Calculated properties

Formula; Symmetry; Case; Functional; Remark; Result
two-atom system of uncharged Si and Ir in free space; -; lowest-lying state found, classical elastic scattering, repulsive part of the interaction, vs. relative kinetic energy; scalar-relativistic r2SCAN; not checked against measurements; "transport cross section at 100 eV 3.85 Å²; transport cross section at 300 eV 2.44 Å²; transport cross section at 1000 eV 1.29 Å²; transport cross section at 3000 eV 0.656 Å²"
two-atom system of uncharged Mn and Co in free space; -; pair potential normalized to the Coulomb repulsion of the bare nuclei, lowest electronic state obtained; scalar-relativistic r2SCAN; "not checked against measurements; r2SCAN's free Co atom has a configuration that isn't the lowest in CCSD(T)"; "screening function φ(1.4 Å) 0.000866; screening function φ(1.5 Å) 0.000477; screening function φ(1.6 Å) 0.000246; screening function φ(1.8 Å) -7.43e-05; screening function φ(2 Å) -0.000220"
amorphous InZnO_x (In/Zn = 2/1); -; "O atom (neighbours Zn at 1.98 Å (which has 3 O), Zn at 2.09 Å (5 O), In at 2.20 Å (6 O), In at 2.23 Å (5 O); 2.45 Å from the defect) at an O vacancy (charge 0; the missing O was bonded to 3 In and 1 Zn; nearest metals In at 1.7 Å, Zn at 1.8 Å, In at 2.2 Å, In at 3.0 Å and In at 3.3 Å)"; HSE06 on r2SCAN geometries; "such values missed their lab check; a learned potential made the glass; it may ionize in a larger cell; the sign means little, as η is near 1"; "¹⁷O QCC (C_Q) 3.61 MHz; electric field gradient asymmetry parameter 0.93"
amorphous Al2O3 on amorphous SiO2; -; "O atom (bonded to 1 Si at 1.69 Å and 2 Al at 1.76 to 1.91 Å; 2.5 Å from the defect's centre; 1.0 Å into the amorphous Al2O3 from the interface) at an O vacancy with added H (charge +1; 0.3 Å into the amorphous Al2O3 from the interface) in a stack"; r2SCAN ΔSCF on HSE06 geometries; "atoms' shifts narrowly missed their lab check; one small model of the interface; includes a wider rearrangement of the stack"; core-level shift (CLS) of O 1s from its mean binding energy inside the pristine (defect-free) amorphous Al2O3 1.61 eV
amorphous InGaZnO4 with a low mass density of 5.53 g cm⁻³; -; "O atom (bonded to 2 Ga and 1 Zn; 3.50 Å from the defect) at an O vacancy (charge +2; the missing O was bonded to 3 In and 1 Ga; nearest metals Ga at 2.1 Å, In at 2.3 Å, In at 2.6 Å, In at 2.6 Å and Ga at 3.3 Å)"; HSE06 on r2SCAN geometries; "such values missed their lab check; a learned potential made the glass; includes a lasting rearrangement of the glass"; ¹⁷O QCC (C_Q) 6.47 MHz
gas-phase dissociative ionization e⁻ + SnMeF3 → SnMeF2 + F⁺ + 2 e⁻; -; -; PBE0-D3(BJ)//ωB97X-D3(BJ); not checked against measurements; thermochemical onset at 0 K 22.14 eV
β-trisilicon tetranitride; #176; iron incorporated on the silicon sublattice, within the relaxation time approximation at 300 K, 1 × 10^20 defects per cm^3, each with charge -2 and 4 unpaired electrons, no scattering by free carriers; r2SCAN + T-matrix and Boltzmann transport; "this method missed its lab check on dopants that give free carriers; the defect's scattering is probably a little low; leaves out scattering by the defect's spin or reorientation; may not be converged in the phonon mesh; this method makes the pure crystal's conductivity far too high"; "frequency below which phonons carry 50% of the heat 2.6 THz; phonon mean free path (MFP) at which cumulative κ reaches 50% of the total 380 nm"
TiSi; Pnma; (011) surface, outer planes as cut: Si2/Si2/Ti2/Ti2 at depths of 0.0/0.6/1.4/2.1 Å, axes: 6.5 × 3.6 × 5.0 Å; r2SCAN+rVV10//rev-vdW-DF2; not checked against measurements; work function φ 5.1 eV
sapphire (aluminium oxide); -; gallium incorporated on the aluminum sublattice, charge -1, spin 1/2, about C3 symmetry, nucleus: Al with 6 O at 1.85 to 1.99 Å, 4.92 Å from the atom with the most spin, mean of 3 alike; PBEsol on HSE06 geometries; "this charge is never the stable one; the isotropic part lacks core polarization"; "²⁷Al Fermi contact coupling A_iso 10.2 MHz; b(²⁷Al) = (A∥ − A_iso)/2 0.17 MHz"
the reaction SiFCH3* → CH3* + SiF* on Si-terminated MnP-type RhSi(011) (axes b < a < c); -; -; r2SCAN+rVV10//rev-vdW-DF2; the same calculation in rev-vdW-DF2 missed its lab check; activation energy from the adsorbed reactant 0.95 eV
elementary step Al(CH3)3Br* + * → Al(CH3)3* + Br* on Mo(110); -; -; optB88-vdW//rev-vdW-DF2; "this method puts whole depositions too far uphill; an adsorbate has partly split; a pose with a barely broken bond is lower"; reaction energy relative to isolated adsorbed species, without coadsorbate interactions -1.08 eV
the aqueous cleavage of the Ge-Si bond of GeH-Si at a corner of a ten-atom cage cut from silicon and capped with H, as on a (111) face, with Si elsewhere (a cluster model of SiGe) by HF; -; 3 further explicit waters, etchant at 1 mol/L, direct path with no adduct; LC-ωPBE-D3(BJ)/SMD//B3LYP-D4; "this method missed its lab check; ωB97M-V's barriers for Ge and SiGe are far above those from measured etch rates"; "largest free energy barrier at 25 °C measured from the reactants or any preceding minimum 198.6 kJ/mol; log10 of the Eyring rate constant per bond (s⁻¹) at 25 °C and 1 M etchant -22.0"
RhCl* on CO-precovered Rh(211), 5.6 CO nm⁻²; -; slab area 1.07 × 10⁻¹⁴ cm² per cell; rev-vdW-DF2; this method missed its lab check on clean surfaces; "formation energy referenced to solid Rh and gas-phase HCl and H2 -0.75 eV; shift in adsorption energy vs. the clean surface (positive if weaker) 0.42 eV"
amorphous In2O3; -; "O atom (bonded to 4 In; 3.56 Å from the defect) at interstitial H (charge -1; as H on metal; nearest metals In at 1.8 Å, In at 2.0 Å, In at 2.8 Å, In at 3.2 Å and In at 3.3 Å)"; LAK on r2SCAN geometries; "such values missed their lab check; a learned potential made the glass; usually not the lowest form at this charge; the sign means little, as η is near 1"; ¹⁷O QCC (C_Q) 1.42 MHz
two-atom system of uncharged As and Zr in free space; -; head-on impact, CM-frame energies, lowest electronic state obtained; scalar-relativistic PBE0; not checked against measurements; "internuclear separation at closest approach for E = 1 eV 1.830 Å; internuclear separation at closest approach for E = 3 eV 1.761 Å; internuclear separation at closest approach for E = 10 eV 1.610 Å; internuclear separation at closest approach for E = 30 eV 1.391 Å; internuclear separation at closest approach for E = 100 eV 1.110 Å; internuclear separation at closest approach for E = 300 eV 0.853 Å"
clean Ru(0001); -; "HfCl4 adsorbed on a full inhibitor layer of 1-hexyne (bound by BuCCH → C6H9* + ½ H2; 6.3 per nm²), surface cell area 1.57 nm², p = 10 Pa"; transition-state theory on optB88-vdW//r2SCAN+rVV10; "not checked against measurements; with estimated vibrations"; common logarithm of the fraction of sites occupied by the intact molecule at equilibrium at 250 °C, disregarding reactions -9.1
near-interface N vacancy in Si2N2O/Si(001); -; distance to interface 2 = 1.7 Å, in a-Si2N2O, Si coordination number 3; r2SCAN; "one site in one model; a nearby site is lower; a lower state of another sort isn't counted; the same calculation in HSE06 missed its lab check"; Et − Ev (+1/0), Si 0.28 eV
Hf0.5Zr0.5O2 in the tetragonal P42/nmc structure with Ba replacing 9.38% of the cations, charge-balanced by vacancies on 4.69% of the O sites; -; relaxed lattice parameters and positions (zero stress), one Zr15Hf14Ba3O61 SQS, no configurational averaging; HSE06 on r2SCAN+rVV10 geometries; "the same calculation in r2SCAN+rVV10 missed its lab check; a more distorted form of the stress-free polar phase is lower; the tetragonal cell is distorted, and is tetragonal only on average"; relative energy (polar Pca2_1 phase = 0) -44.2 meV per formula unit
monoclinic hafnium zirconate (HfZrO4); #7; carbon incorporated on the oxygen sublattice adjacent to nitrogen incorporated on the oxygen sublattice, polar orthorhombic phase, Hf and Zr in alternate (001) planes, charge +1, on the O site with 2 Hf at 2.12 to 2.24 Å and 2 Zr at 2.15 to 2.26 Å and the O site with 2 Hf at 2.13 to 2.25 Å and 2 Zr at 2.13 to 2.26 Å, atom: Zr with 5 O at 2.04 to 2.28 Å, 1 N at 2.17 Å and 1 C at 2.20 Å, 2.2 Å from the defect; PBEsol ΔSCF on r2SCAN geometries; "such values missed their lab check, which had only other elements; less sure, as charge may have moved towards the hole"; Zr 3d binding energy shift with respect to the pristine bulk -1.06 eV
OH-terminated amorphous HfO2 (6.7 OH nm⁻²); -; "reaction Hf(NMe2)4 → HfC8H24N4(H)* (in which the surface's O-H bond parts, with what it took from the surface in brackets; Hf(NMe2)4 = tetrakis(dimethylamido)hafnium) at a full inhibitor layer of ethanol (bound by EtOH + OH* → C2H5O* + H2O; 5.9 per nm²), less one molecule per cell,, 1.19 nm² of surface per supercell"; rev-vdW-DF2//r2SCAN+rVV10; "not checked against measurements; a product has no bond to the surface, and might desorb; one patch of a glass that a learned potential made"; adsorbed-product state energy with respect to the isolated reactants -0.05 eV
amorphous indium gallium zinc oxide with an atomic ratio of In:Ga:Zn = 3:2:1; -; In atom (bonded to 5 O at 2.07 to 2.18 Å) (the higher in coupling of 2 such), quenched sample no. 1, free of defects; r2SCAN; "such values missed their lab check, which had only other elements; a learned potential made the glass"; "¹¹⁵In C_Q 324 MHz; electric field gradient asymmetry parameter 0.38"
the gas-phase dissociative ionization e⁻ + Rh(SiH3)(CO)4 → Rh(CO)4 + SiH3⁺ + 2 e⁻; -; -; B2GP-PLYP-D3(BJ)//ωB97X-D3(BJ); not checked against measurements; thermochemical onset at 0 K 10.96 eV
gaseous ZrCp(OH)2; -; name: (cyclopentadienyl)dihydroxozirconium; PBE0-D3(BJ)//ωB97X-D3(BJ); not checked against measurements; "IE_v 6.00 eV; adiabatic ionisation energy 5.92 eV"
cubic elemental tantalum (Ta); #229; Al impurity; r2SCAN; this method missed its lab check on differences between solutes; equilibrium activation enthalpy of vacancy-assisted diffusion, with its most stable site as the zero of energy 3.72 eV
an isolated pair of neutral Pd and Cs atoms; -; lowest electronic state found, relative to the separate atoms; scalar-relativistic PBE0; not checked against measurements; "E_int at R = 1.4 Å 44.17 eV; E_int at R = 1.5 Å 27.73 eV; E_int at R = 1.6 Å 17.04 eV; E_int at R = 1.8 Å 5.576 eV; E_int at R = 2 Å 0.902 eV; E_int at R = 2.2 Å -0.837 eV"
CoCp2 adsorbed on bare anatase TiO2(101); -; molecular adsorption, coverage 0.86 nm⁻²; HSE06-D3//r2SCAN+rVV10; "not checked against measurements; the program warned about an electronic state; the gap nearly closes, so it's sensitive to the cell and method"; adsorbate binding energy Eb (more negative = stronger binding) -0.83 eV
Ca-substituted polar orthorhombic Hf0.5Zr0.5O2 with Ca on 3.12% of cation sites, having compensating vacancies on 1.56% and uncompensated vacancies on 3.12% of its O sites; -; stress-free, one Zr16Hf15CaO61 SQS, monodomain, 1 = long axis, 3 = polarization direction with fluorite as the nonpolar reference; PBEsol; not checked against measurements; "C11 363 GPa; C22 370 GPa; C33 363 GPa; C23 126 GPa; C13 118 GPa; C12 146 GPa"
amorphous indium gallium zinc oxide with an atomic ratio of In:Ga:Zn = 2:2:1; -; "O atom (bonded to 2 In and 1 Ga; 3.28 Å from the defect) at interstitial H (charge +1; as a hydroxyl; nearest metals Ga at 2.4 Å, In at 2.5 Å, Zn at 2.8 Å, Ga at 2.9 Å and In at 3.4 Å)"; HSE06 on r2SCAN geometries; "such values missed their lab check; a learned potential made the glass; the sign means little, as η is near 1"; ¹⁷O QCC (C_Q) -4.51 MHz
dissociative ionization of gaseous RuH(CO)4 by electron impact to give RuH(CO)3 + CO⁺ + 2 e⁻; -; -; B2GP-PLYP-D3(BJ)//ωB97X-D3(BJ); not checked against measurements; thermochemical onset at 0 K 15.64 eV
amorphous GaZnO_x (Ga/Zn = 1/5); -; "Zn atom (bonded to 4 O; 2.73 Å from the defect) at interstitial H (charge +1; as a hydroxyl; nearest metals Zn at 2.3 Å, Zn at 2.4 Å, Zn at 2.5 Å, Zn at 2.7 Å and Zn at 3.0 Å)"; LAK on r2SCAN geometries; "such values missed their lab check; a learned potential made the glass"; QCC C_Q for Zn-67 18.0 MHz
CoH(CO)2⁻ + CO⁺ ion-pair channel of gas-phase CoH(CO)3 under electron impact; -; -; r2SCAN-D4//ωB97X-D3(BJ); "not checked against measurements; the double hybrid and the other functionals disagree"; thermochemical onset at 0 K 14.03 eV
single W-for-Si substitution 4.4 Å under the mixed Co–Si termination of CoSi(100); -; -; rev-vdW-DF2; "this method missed its lab check on pure metals; the clean slab may be magnetic"; substitutional energy of W at the Si site (μ_W and μ_Si from the pure solids) 2.09 eV